{"compound": "NaBaAgSnTeS3", "space_group": "P1", "method": "r2SCAN", "remark": "doubtful: the cell and its end members may not have kept one structure", "mixing enthalpy with respect to I4̄ NaBaAgSnS₄ and I4̄ NaBaAgSnTe₄ [meV atom⁻¹]": 16.86}